Computed values

At the r2SCAN + T-matrix and Boltzmann transport level, interstitial As in 4H-carborundum (4H polytype, charge +5, no free-carrier scattering, 1e20 defects/cm³, averaged over directions) (remark: this method missed its lab check on dopants that give free carriers; the defect's scattering is probably a little low) shows a lattice thermal conductivity at 300 K (with only the defect's force-constant change, as if it had no mass) of 240 W/(m K).